DFT results

La<sub>6</sub>RhSb<sub>2</sub> in P31m, #157; HSE06; DOS within ~0.4 eV of E<sub>F</sub> 1.006 states/eV per atom
Ru<sub>5</sub>Si<sub>3</sub> in Pbam, #55, Sn substitutional on Ru (next to 8 Ru and 6 Si), 1 in every 20 substituted; PBEsol; DOS within ~0.4 eV of E<sub>F</sub> 0.619 states/eV per atom
HfTi2B4 in Immm, V substituting for Ti, 1 in 10; MS0; DOS within ~0.4 eV of E<sub>F</sub> 0.297 states/eV per atom
SrAu<sub>2</sub>AgZn<sub>2</sub>(11-20) in P-3m1, #164, 4.5 Å slab; PBEsol (remark: doubtful); DOS within ~0.2 eV of E<sub>F</sub> 0.355 states/eV per atom
Cs<sub>2</sub>Cu<sub>2</sub>Cd<sub>2</sub>Se<sub>3</sub>S in Cm, #8; PBEsol (remark: doubtful: the cell and its end members may not have kept one structure); mixing enthalpy with respect to Cmme CsCuCdSe<sub>2</sub> and Cmme CsCuCdS<sub>2</sub> 1.352 meV atom⁻¹
AuSn in P4/mmm, (110) surface, 4.9 Å film; WC (remark: doubtful); DOS within ~0.2 eV of E<sub>F</sub> 0.547 states/eV per atom
PtCdAg<sub>3</sub> in Cm, #8; SOGGA; DOS within ~0.4 eV of E<sub>F</sub> 0.310 states/eV per atom
Mg<sub>2</sub>NiO<sub>3</sub> in P-3m1, #164; PBEsol+U; net magnetic moment μ 0.33 μB per atom
SrLaRu2Ge2 in P4mm, neutral Ru-on-La antisite, 24-atom cell; PBEsol; DOS within ~0.4 eV of E<sub>F</sub> 0.761 states/eV per atom
CaY<sub>2</sub>Ag<sub>6</sub> in P6/mmm, #191; HSE06; DOS within ~0.2 eV of E<sub>F</sub> 0.519 states/eV per atom
Ti<sub>2</sub>MoPd in Fm-3m, #225, neutral Pd on the Ti site, calculated in a cell of 32 atoms; HSE06; DOS within ~0.4 eV of E<sub>F</sub> 0.474 states/eV per atom
Ta<sub>4</sub>Nb<sub>4</sub>Mo(100) in I4/mmm, #139, 9.8 Å slab; HSE12 (remark: doubtful: it includes the strain energy of another functional's geometry); surface energy σ 2.57 J/m^2
Ni<sub>7</sub>Al<sub>3</sub>(010) in C2/m, #12, 5.4 Å slab; r2SCAN; E<sub>vac</sub> − E<sub>F</sub> 4.75 eV
ScAgZrS<sub>4</sub> in Imma, #74; LDA; hole effective mass (harmonic mean over directions) 0.321 m_e
tungsten diselenide in P-6m2, #187, neutral vacancy on the W sublattice (site 2 of 3), 36-atom cell, Se-rich growth conditions; r2SCAN (remark: doubtful: it includes the strain energy of another functional's geometry); E<sub>f</sub> 3.17 eV
GaBP<sub>2</sub> in P-4m2, #115, neutral H interstitial, calculated in a cell of 32 atoms; PBEsol; total spin magnetic moment of the cell 1 μ_B; highest spin magnetic moment among all atomic sites 0.221 μ_B
Ir3Se2Te4 in C2/m; LDA; DOS within ~0.2 eV of E<sub>F</sub> 0.194 states/eV per atom
CdZn<sub>4</sub>O<sub>5</sub> in I-4m2, #119, Cu substitutional on Zn (site 1 of 2), 1 in every 20 substituted; r2SCAN; lattice constant a 3.298 angstrom; length of lattice vector c 23.12 angstrom; average bond length at the dopant site (4 nearest neighbors) 1.971 angstrom; change in cell volume per atom -0.119 %
Cu<sub>2</sub>Al(001) in I4<sub>1</sub>/amd, #141, 22.2 Å slab; HSE06; E<sub>vac</sub> − E<sub>F</sub> 4.35 eV
perovskite lanthanum indate, Re substitutional on In, 1 in every 8 substituted; vdW-DF; total spin magnetic moment of the cell 2 μ_B
Ta<sub>2</sub>Mo<sub>2</sub>Se<sub>7</sub>Te in Pm, #6, neutral vacancy on the Ta sublattice (next to 4 Se and 2 Te), vs. pure elements, 24 atoms/cell; r²SCAN+D3(BJ); E<sub>f</sub> 4.17 eV
Sn<sub>5</sub>Se<sub>6</sub> in C2/m, #12; PET-OMAD-S (machine-learned potential); formation enthalpy -0.42 eV per atom
In<sub>3</sub>P<sub>2</sub>Sb in P2<sub>1</sub>, #4, Ge substitutional on Sb, 1 in every 4 substituted; PBEsol; calculated energy gap between occupied and unoccupied states 0.000 eV
HfNiGe<sub>2</sub> in P4/nmm, #129; MACE-MPA-0 (machine-learned potential) (remark: without LO-TO splitting); maximum zone-center phonon frequency (no LO-TO splitting) 242 cm^-1
CaOBr, Te substitutional on Br in a sheet, 1 in every 8 substituted; HSE06; lattice constant a 4.454 angstrom; lattice constant b 6.355 angstrom; z<sub>max</sub> − z<sub>min</sub> of the atomic positions 6.590 angstrom; average bond length at the dopant site (3 nearest neighbors) 3.198 angstrom; ΔA<sub>atom</sub>/A<sub>atom</sub> 0.010 %
K2HF in R-3m, neutral Cu interstitial, 52-atom cell; HSE06; calculated largest energy gap near the Fermi level 3.873 eV; calculated energy gap between occupied and unoccupied states 0.000 eV
Fe<sub>9</sub>Co<sub>2</sub>Pt in P4/mmm, #123, neutral vacancy on the Fe sublattice (next to 4 Co and 10 Fe), calculated in a cell of 24 atoms; r2SCAN; DOS within ~0.4 eV of E<sub>F</sub> 0.521 states/eV per atom; spin polarization near the Fermi level -51.19 %; total spin magnetic moment of the cell 56.13 μ_B; highest spin magnetic moment among all atomic sites 3.049 μ_B
Sc<sub>2</sub>Pt<sub>9</sub>Ni in P4/mmm, #123, Ti substitutional on Sc, 1 in every 4 substituted; vdW-DF2 (remark: doubtful: it includes the strain energy of another functional's geometry); ΔE<sub>sub</sub> 0.86 eV
defect chalcopyrite cobalt thiogallate; r²SCAN+rVV10; highest spin magnetic moment among all atomic sites 2.388 μ_B
zirconium monogermanide in Pnma, #62; LDA (remark: doubtful: it includes the strain energy of another functional's geometry); formation enthalpy -0.88 eV per atom
CoNbGe<sub>2</sub> in P4/nmm, #129, neutral Ge self-interstitial, calculated in a cell of 32 atoms; PBEsol; DOS within ~0.4 eV of E<sub>F</sub> 0.633 states/eV per atom
xifengite (Fe<sub>5</sub>Si<sub>3</sub>), In substitutional on Fe (15-fold site), 1 in every 20 substituted; r²SCAN+rVV10; ΔE<sub>sub</sub> 1.82 eV